DFT results

Within r²SCAN, $\mathrm{Si_{Hf}}$-$\mathrm{Nb_{Hf}}$ in m-hafnium(IV) oxide (C1 geometry, q = +1) is found to have a mean separation of the defect's silicon atom from 3 neighbouring oxygen atoms of 1.664 Å and a total spin moment m$_{spin}$ of 0 Bohr magnetons.
Within RPBE at r2SCAN's lattice, $\mathrm{Si_{Ga}}$-$\mathrm{N_{O}}$ in indium gallium zinc oxide in P2/m, no. 10 (C1-symmetry configuration with q = +1, row-wise Ga–Zn order) is found to have a mean separation of the defect's silicon atom from 3 neighbouring oxygen atoms of 1.693 Å and a length of the defect's N-Si bond of 1.758 Å.
Within PBEsol at r2SCAN's lattice, the $\mathrm{Si_{Hf}}$ defect in zircon-type hafnium(IV) silicate (C1 geometry, q = -1) is found to have a mean separation of the defect's silicon atom from 3 neighbouring oxygen atoms of 1.810 Å.
The $\mathrm{Si_{Al}}$ defect in alpha-aluminum(III) oxide (C3 geometry, q = +1) was studied in PBEsol at r2SCAN's lattice, where its mean separation of the defect's silicon atom from 3 neighbouring oxygen atoms equals 1.771 Å.